With HSE03, we obtain for tetragonal Cu$_{2}$HfMg [P4/mmm] a computed energy gap of 0.00 eV. With mBEEF, we obtain for tetragonal LuSbS [I4/mmm] (in the LuSbSe lattice) a near-Fermi-level density of states (DOS, window half-width ≈ 0.2 eV) of 0.057 states/eV per atom. Calculations on rhombohedral Co$_{3}$MoSi$_{4}$ [R3] with HSE06 yield an enthalpy of formation of -0.22 eV per atom. Calculations on monoclinic GeSSe [P2$_{1}$/m] with rVV10 yield an enthalpy of formation of -0.18 eV per atom. Calculations on rhombohedral ordered Cd$_{0.6}$Zn$_{0.4}$S [R3m] with PBEsol yield a lowest zone-center optical phonon frequency (negative if imaginary) of 31.17 cm⁻¹. Calculations on cubic Al$_{2}$CuRu [Fm-3m] with HSE06 yield a bulk modulus B$_{0}$ of 173 GPa. With PBEsol, we obtain for rhombohedral ordered CdIn$_{1.5}$Ga$_{0.5}$O$_{4}$ [R-3m] (remark: without LO-TO splitting) a highest phonon wavenumber at q = 0 (without LO–TO splitting) of 603 cm⁻¹. With LDA, we obtain for Cs2InGaSe4 [C2] a mean atomic volume of 33.0 Å³ per atom.